Computed values

DFT (PBE) gives V₄Pb₃Ba₃S₁₆ in C2/m, #12 an electron effective mass m* of 1.01 m₀. DFT (PBEsol) predicts that ordered AlP₀.₅As₀.₅ in Pmn2₁, #31 (remark: doubtful) has an electron effective mass m* of 0.31 m₀. DFT (PBEsol) predicts that ordered Si₂.₅Ge₀.₅C₂ in I-4, #82 (remark: doubtful) has an electron effective mass m* of 0.24 m₀. WC gives AlGaO₃ in R3m, #160 ((11-20) plane strained biaxially by +0.8%) an electron effective mass m* of 0.28 m₀. DFT (PBE) gives NaLiTaNbO6 in C2 (+1% biaxial strain in the (100) plane) (remark: doubtful) an electron effective mass m* of 3.17 m₀. WC gives a 2D form of gold(I) chloride (biaxial in-plane strain ε = -1%) an electron effective mass m* of 3.04 m₀. AM05 predicts that KGeI₂Br in P4/mmm, #123 (remark: doubtful: the gap is so narrow that the bands may be inverted) has an electron effective mass m* of 0.05 m₀. DFT-LDA gives PbSnBr₄ in P2/m, #10 ([010]–[001] shear strain: +5.4%) an electron effective mass m* of 0.37 m₀.